First-principles data

chromium(VI) oxide (space group #40), F(O) defect (site 3 of 3), 1-in-24 replacement by r²SCAN+rVV10 (remark: doubtful) => substitution energy E_sub -0.25 eV
A-type lanthana(0001) surface, 6.2 Å thick by MACE-MPA-0 (machine-learned potential) => surface energy 0.64 J m⁻²
InGaSSe (space group P3m1), sheet, 2 layers by DFT (LDA) => calculated smallest direct gap 1.135 eV
zinc-blende AlAs (space group F-43m), (110) surface, 18.1 Å film by HSE06@PBE => ionization potential (IP) 5.74 eV; vs experiment: AlAs (F-43m): ionisation energy = 6 eV